First-principles data

| formula | space group | method | remark | top zone-centre optical mode [cm^-1] | expt. |
|---|---|---|---|---|---|
| RbAlBiH | R3m | PET-OMAD-S (machine-learned potential) | without LO-TO splitting | 1540 | - |
| KYIn₂I₆ | R3, rhombohedral | SevenNet-l3i5 (machine-learned potential) | without LO-TO splitting | 135 | - |
| AuAlSe2 | I-42d | r2SCAN | without LO-TO splitting | 351 | - |
| Ti₂TaIr | P4₂/mmc, tetragonal | PET-MAD-S 1.6 (machine-learned potential) | without LO-TO splitting | 302 | - |
| Ag₂ZnGeTe₄ | I-42m, tetragonal | PET-OMAD-S (machine-learned potential) | without LO-TO splitting | 213 | - |
| Lu₂Co₂O₃Se₂ | I4/mmm, tetragonal | PBEsol | not the ground state; without LO-TO splitting | 560 | - |
| Au₅PbGe | P4/mmm, tetragonal | MACE-MPA-0 (machine-learned potential) | without LO-TO splitting | 140 | - |
| LuSiO | R-3m | SevenNet-0 (machine-learned potential) | without LO-TO splitting | 401 | - |
| filled beta-cristobalite-type CsTaN₂ | Fd-3m, cubic | PET-OMat-S (machine-learned potential) | without LO-TO splitting | 1097 | - |
| Nb₆FeRu | Pm-3, cubic | PET-OMat-S (machine-learned potential) | without LO-TO splitting | 294 | - |
| Sr₃Rh₇Cu₂ | R-3m, rhombohedral | PET-OMat-S (machine-learned potential) | without LO-TO splitting | 252 | - |
| ZnHfO₃ | R3c, rhombohedral | PBEsol | without LO-TO splitting | 757 | - |
| Sc₄InSeS₂ | P2/m, monoclinic | PBEsol | without LO-TO splitting | 347 | - |
| CoPt3GeSi3 | Pm | MACE-MPA-0 (machine-learned potential) | without LO-TO splitting | 403 | - |
| Si | C2/m, monoclinic | PET-MAD-S 1.6 (machine-learned potential) | without LO-TO splitting | 535 | Si (Fd-3m): highest zone-centre phonon = 523 cm⁻¹ (298 K, Raman scattering) |
| Ta₆IrRh | Pm-3, cubic | HSE06 | without LO-TO splitting | 284 | - |
| GaAlNBi | P3m1, trigonal | PET-MAD-S 1.6 (machine-learned potential) | without LO-TO splitting | 625 | - |
| PuPd₃C | Pm-3m, cubic | HSE06 | doubtful; without LO-TO splitting | 402 | - |
| Cd3Hg3S2Te4 | P3m1 | Stillinger-Weber (force field) | without LO-TO splitting | 339 | - |
| K₃AuS₂ | R32, rhombohedral | SG4 | without LO-TO splitting | 348 | - |
| Ca₆STeSe₄ | C2/m, monoclinic | PET-MAD-S 1.6 (machine-learned potential) | without LO-TO splitting | 256 | - |
| Cs₄BeAs₂ | R-3m, rhombohedral | SevenNet-0 (machine-learned potential) | without LO-TO splitting | 640 | - |
| Mo₄Al | I4/m, tetragonal | PBEsol | without LO-TO splitting | 324 | - |
| Ag₃P | Pm-3m, cubic | optB88-vdW | without LO-TO splitting | 342 | - |